Simulation summary

According to r²SCAN+rVV10, tetragonal Br2Cl2PbSr (P-4m2) has an effective mass of electrons of 0.45 m₀.
According to MGGAC, Mg2SeTe (R-3m) has an effective mass of electrons of 0.28 m₀.
According to GAM, Mg2Cd4SeTe5 (P3m1) has an effective mass of electrons of 0.09 m₀.
According to GGA-PBEsol, AgAuAl2O4 (P-6m2) (1 + 1 superlattice) has an effective mass of electrons of 0.54 m₀.
According to r2SCAN meta-GGA, trigonal AlAs5Ga5P (P3m1) has an effective mass of electrons of 0.14 m₀.
At the mBJ level, tetragonal BGa2P3 (I-4m2) shows an effective mass of electrons of 0.42 m₀.
According to GGA-PBEsol, rhombohedral AuGeP (R3m) has an effective mass of electrons of 0.14 m₀.
At the r2SCAN meta-GGA level, orthorhombic N2O3Si3 (Cmcm) (remark: doubtful: it relaxed to a cell whose proportions differ from the given one's by over 8%) shows an effective mass of electrons of 0.55 m₀.
At the GGA-PBEsol level, orthorhombic At2H4Li5Rb (C222) shows an effective mass of electrons of 0.76 m₀.
At the GGA-PBEsol level, tetragonal NaBiF4 (sodium bismuth fluoride) (I41/amd) shows an effective mass of electrons of 1.07 m₀.
At the r2SCAN meta-GGA level, rhombohedral ordered Mg0.8Zn0.2O (R-3m) shows an effective mass of electrons of 0.41 m₀.
According to GGA-PBEsol, Mg4ZnCdSe6 (P1) has an effective mass of electrons of 0.16 m₀.
According to WC, cubic LiNbOsSn (F-43m) has an effective mass of electrons of 0.37 m₀.
At the r²SCAN+D3(BJ)+SOC level, MgBeZn4Se2Te4 (Cm) shows an effective mass of electrons of 0.16 m₀.
According to r²SCAN+D3(BJ), monoclinic BrClI2Rb2 (Cm) ((1,1) superlattice) has an effective mass of electrons of 0.92 m₀.
According to HSE06 hybrid DFT, trigonal Br6IrLiRb2 (P-3m1) has an effective mass of electrons of 0.93 m₀.
According to r2SCAN meta-GGA, AlGa3Se6 (P1) has an effective mass of electrons of 0.21 m₀.
At the r²SCAN+SOC level, cubic Br6Fr2InTl (Fm-3m) shows an effective mass of electrons of 0.32 m₀.
According to r2SCAN meta-GGA, Mg4S3Te (Cm) has an effective mass of electrons of 0.28 m₀.
According to r2SCAN meta-GGA, BePbZnCdS4 (I-4) has an effective mass of electrons of 0.52 m₀.
At the HSE06 hybrid DFT level, tetragonal As4BeMgSn2 (I-4) shows an effective mass of electrons of 0.10 m₀.
At the GAM level, Cd2SiTe4 (I-42m) shows an effective mass of electrons of 0.15 m₀.
According to HLE17, rhombohedral KGeH3 (potassium germyl) (R3m) has an effective mass of electrons of 0.73 m₀.
According to AM05, tetragonal F5LiORb2Zr (I4mm) (remark: doubtful) has an effective mass of electrons of 7.27 m₀.